Computed values

Within optB88-vdW on rev-vdW-DF2 geometries, an ordered monolayer of the amine C12H27N (R-NH2 → RNH2*, R = dodecyl) on adsorbate-free TiC(100) (4.29 molecules per nm², 2 per cell) (remark: not checked against measurements; noisy by about 0.05 eV) is found to have a work function of the uncoated surface of 4.70 eV.

Within r2SCAN+rVV10 on rev-vdW-DF2 geometries, an ordered monolayer of the amine C18H39N (R-NH2 → RNH2*, R = octadecyl) on bare Cu(110) (5.58 molecules per nm², 1 per cell) (remark: not checked against measurements) is found to have a work function of the uncoated surface of 4.55 eV.

An ordered monolayer of the carboxylic acid C5H10O2 (R-COOH → RCOO* + ½ H2, R = butyl) on clean aluminum (111) surface (3.63 molecules per nm², 1 per cell) was studied in r2SCAN+rVV10 on rev-vdW-DF2 geometries (remark: not checked against measurements), where its work function of the uncoated surface equals 4.17 eV.

Within optB88-vdW on rev-vdW-DF2 geometries, an ordered monolayer of C6H6O (R-OH → RO* + ½ H2, R = phenyl) on bare Ru(0001) (3.97 molecules per nm², 2 per cell) (remark: not checked against measurements; noisy by about 0.05 eV) is found to have a work function of the uncoated surface of 5.33 eV.

Within optB88-vdW on rev-vdW-DF2 geometries, an ordered monolayer of the alcohol C4H10O (R-OH → RO* + ½ H2, R = butyl) on bare Ag(111) (4.63 molecules per nm², 1 per cell) (remark: not checked against measurements; noisy by about 0.05 eV) is found to have a work function of the uncoated surface of 4.77 eV.

An ordered monolayer of the alkyne C14H26 (R-C≡CH → RCC* + ½ H2, R = dodecyl) on bare Rh(111) (4.02 molecules per nm², 1 per cell) was studied in optB88-vdW on rev-vdW-DF2 geometries (remark: not checked against measurements; noisy by about 0.05 eV), where its work function of the uncoated surface equals 5.46 eV.

An ordered monolayer of the amine C12H27N (R-NH2 → RNH2*, R = dodecyl) on bare Ir(111) (3.93 molecules per nm², 1 per cell) was studied in r2SCAN+rVV10 on rev-vdW-DF2 geometries (remark: not checked against measurements), where its work function of the uncoated surface equals 5.63 eV.

Within r2SCAN+rVV10 on rev-vdW-DF2 geometries, an ordered monolayer of the carboxylic acid C9H18O2 (R-COOH → RCOO* + ½ H2, R = octyl) on clean niobium (110) surface (5.21 molecules per nm², 2 per cell) (remark: not checked against measurements) is found to have a work function of the uncoated surface of 4.67 eV.